Computed values

[TASK] a P vacancy near the interface of Al2O3 on In-terminated InP(001), 2.0 Å into the InP from interface 1, the upper cation-terminated (001) face of InP against Al2O3 (remark: one site in one model; a metastable level in HSE06; the same calculation in HSE06 missed its lab check): +3/+2 CTL relative to the InP VBM = 0.13 eV
[DFT-HSE06] O monovacancy near the interface of HfO2-capped, In-terminated InP(001), 2.1 Å into the amorphous HfO2 from interface 1, the upper cation-terminated (001) face of InP against HfO2, at a site bonded to 3 Hf (remark: one site in one model; one charge is only metastable; includes a wider rearrangement of the stack; the carrier is trapped on other atoms nearby; not converged with the cell's size; a lower structure may be missing; this method missed its lab check): +2/0 CTL relative to the InP VBM = 2.43 eV, conduction band minimum of InP minus the (+2/0) charge transition level = -1.11 eV, (+2/0) charge transition level above the VBM of amorphous HfO2 = 4.15 eV, (+2/0) charge transition level below the CBM of amorphous HfO2 = 1.41 eV